Computed values

- Zn2GeO3 (space group P3m1): rev-vdW-DF2 density ρ 5.178 g/cm³, average nearest-neighbor distance ⟨d_NN⟩ 2.012 Å, lattice parameter a 3.273 Å, lattice parameter c 8.691 Å, O-site bond distance averaged over the first neighbor shell 2.032 Å